Calculated properties

O(2×1)/Mo(110) with threefold-hollow adsorption at θ_O = 0.5, Cl atom (in C3H7Cl2Si; bonded to Si; one of 2 alike) of reacted Si(nPr)Cl3 (split into C3H7Cl2Si (on O) and Cl (on Mo)), at a coverage of 0.89/nm²
functional: r2SCAN on r2SCAN+rVV10 geometries
remark: other products may be lower
ground-state Bader charge of Cl: -0.75 e
Q_Bader of Cl (final state, incl. core-hole charge): -0.02 e
Bader electrons gained by the adsorbate upon core-hole creation (overestimates the charge transfer): 0.35

adsorbate-free Ir(111), Cl atom (in Cl2Si; bonded to Si) of reacted SiH2Cl2 (split into Cl2Si (on Ir) and 2 × H (on Ir)), at a coverage of 0.98/nm²
functional: r2SCAN on r2SCAN+rVV10 geometries
remark: other products may be lower
ground-state Bader charge of Cl: -0.73 e
Q_Bader of Cl (final state, incl. core-hole charge): -0.05 e
Bader electrons gained by the adsorbate upon core-hole creation (overestimates the charge transfer): 0.78

amorphous InGaZnO4 with 6.9 OH groups/nm², Cl atom (bonded to Ga) of intact adsorbed GaCl3, at a coverage of 0.86/nm²
functional: r2SCAN on r2SCAN+rVV10 geometries
remark: one small patch, and a learned potential made the glass; the surface is metastable, as it has a lower form; at best metastable, as a reacted form is lower
ground-state Bader charge of Cl: -0.58 e
Q_Bader of Cl (final state, incl. core-hole charge): 0.14 e
Bader electrons gained by the adsorbate upon core-hole creation (overestimates the charge transfer): 0.12

low-cristobalite SiO2 (101) facet terminated by single silanols at 4.9/nm², Cl atom (in AlClH2N; bonded to Al) of the adsorbed product of the step O-AlCl2* + NH3 → O-AlCl(NH2)* + HCl (earlier: AlCl3 monomer binds at O-H and loses Cl as HCl), at a coverage of 0.61/nm²
functional: r2SCAN on r2SCAN+rVV10 geometries
remark: the product may have lower forms
ground-state Bader charge of Cl: -0.82 e
Q_Bader of Cl (final state, incl. core-hole charge): 0.03 e
Bader electrons gained by the adsorbate upon core-hole creation (overestimates the charge transfer): 0.12